Simulation summary

OH-terminated α-Al$_2$O$_3$(0001) with a bridging-OH coverage of 15.3 per nm², reaction O-H* + AlH3(NEtMe2) → O-AlH2(NEtMe2)* + H2 (first ligand exchange), 1.37 nm² surface cell / rev-vdW-DF2//r²SCAN+rVV10 (remark: not checked against measurements) / pre-reaction adsorption energy, negative when bound -1.04 eV / E(separated products) − E(separated reactants) -1.23 eV / reaction energy at the most stable site found, from separated reactants to separated products -1.72 eV / pre-desorption reaction energy, from separated reactants to adsorbed products -1.32 eV / energy cost of desorbing the gaseous product from the surface 0.09 eV
Si(001)-2x1:Cl, reaction GeH4(g) + Cl* → GeH3* + HCl(g) (exchange with a surface group; the two bonds swap partners) at a surface Si atom, 2.36 nm² surface cell / ωB97M-V//r²SCAN+rVV10 (remark: not checked against measurements) / pre-reaction adsorption energy, negative when bound -0.16 eV / E(separated products) − E(separated reactants) 0.44 eV / pre-desorption reaction energy, from separated reactants to adsorbed products 0.52 eV
(0001) surface of β-Si$_3$N$_4$ terminated by OH (6.0 nm⁻²) and NH (6.0 nm⁻²), etch step (*N)2(*NH)Si(OH) + HF(g) → (*N)(*NH)SiF(OH) + *NH (HF breaking the Si-N back bond (to *N), with a neighbouring group of the surface as the proton's relay), 1.50 nm² surface cell / RPBE//r²SCAN+rVV10 (remark: not checked against measurements; the surface is metastable, as it has a lower form) / initial-state adsorption energy E$_{ad}$ (negative for binding) -0.27 eV / energy of reaction (infinitely separated reactants to product) 0.85 eV / reaction energy at the most favourable site found (product relative to separated reactants) 0.01 eV
clean Ge(001)-2×1, with its top layer of Si, reaction GeH4(g) → GeH3* + H* (dissociative adsorption) at the two atoms of one dimer (bare Si and bare Si), 2.56 nm² cell / RPBE//r²SCAN+rVV10 (remark: not checked against measurements) / pre-reaction adsorption energy, negative when bound 0.11 eV / E$_{rxn}$ (product vs. separated reactants) -1.76 eV